DFT results

## unmodified aluminum (111), ordered monolayer of the thiol C6H6S (R-SH → RS* + ½ H2, R = phenyl), areal density 3.63 nm⁻², 1-molecule supercell
BEEF-vdW on rev-vdW-DF2 geometries results
remark: this kind of calculation missed its lab check; such changes were mostly too negative; a thicker slab binds a little more weakly
work function difference (coated minus uncoated): -0.50 eV

## unmodified platinum (111), ordered monolayer of the phosphonic acid C12H24F3O3P (R-PO(OH)2 → RPO3H* + ½ H2, R = 12,12,12-trifluorododecyl), areal density 3.75 nm⁻², 1-molecule supercell
r2SCAN+rVV10 on rev-vdW-DF2 geometries results
remark: this kind of calculation missed its lab check; such changes were mostly too negative
work function difference (coated minus uncoated): -0.79 eV

## OH-saturated 4H-SiC(0001), each outermost Si carrying one OH, ordered monolayer of the silanetriol C12H12O3Si (O-H* + R-Si(OH)3 → O-Si(OH)2R* + H2O, R = biphenyl-4-yl), areal density 4.88 nm⁻², 2-molecule supercell
r2SCAN+rVV10 on rev-vdW-DF2 geometries results
remark: this kind of calculation missed its lab check; on the hexagonally stacked one of this polytype's two terraces; such changes were mostly too negative; the silanes aren't cross-linked; the uncoated slab has two close forms, which differ in work function; a packing that reacted further is lower, so the layer may not last
work function shift ΔΦ on coating (vacuum-level step, excluding band bending): -0.56 eV

## bare RuO2(110), ordered monolayer of the alcohol C4H10O (R-OH → RO* + H*, R = butyl, H* on a surface anion), 3.4 molecules per nm², 2 per cell
optB88-vdW on rev-vdW-DF2 geometries results
remark: this kind of calculation missed its lab check; r2SCAN+rVV10's magnetism here may be an artefact; such changes were mostly too negative; noisy by about 0.05 eV; without spin, though the layer may be magnetic
work function difference (coated minus uncoated): -0.60 eV

## bare wurtzite ZnO(10-10), ordered monolayer of the carboxylic acid C12H25NO2 (R-COOH → RCOO* + H*, R = 11-aminoundecyl, H* on a surface anion), areal density 2.98 nm⁻², 1-molecule supercell
rev-vdW-DF2 results
remark: this kind of calculation missed its lab check; such changes were mostly too negative
work function shift ΔΦ on coating (vacuum-level step, excluding band bending): -0.48 eV

## unmodified titanium (0001), ordered monolayer of the amine C6H7N (R-NH2 → RNH2*, R = phenyl), areal density 4.49 nm⁻², 2-molecule supercell
BEEF-vdW on rev-vdW-DF2 geometries results
remark: this kind of calculation missed its lab check; r2SCAN+rVV10's magnetism here may be an artefact; such changes were mostly too negative; not every molecule is bonded to the surface; a ring has leant over, and binds through its carbons; without spin, though the layer may be magnetic
work function difference (coated minus uncoated): -1.66 eV

## adsorbate-free monoclinic HfO2(001) surface, ordered monolayer of the thiol C6HF5S (R-SH → RS* + H*, R = pentafluorophenyl, H* on a surface anion), areal density 3.79 nm⁻², 2-molecule supercell
BEEF-vdW on rev-vdW-DF2 geometries results
remark: this kind of calculation missed its lab check; such changes were mostly too negative; the surface may rebuild to a lower form
work function shift ΔΦ on coating (vacuum-level step, excluding band bending): 0.65 eV

## unmodified cobalt (0001), ordered monolayer of the thiol C18H38S (R-SH → RS* + ½ H2, R = octadecyl), areal density 4.76 nm⁻², 1-molecule supercell
BEEF-vdW on rev-vdW-DF2 geometries results
remark: this kind of calculation missed its lab check; such changes were mostly too negative
work function difference (coated minus uncoated): -1.67 eV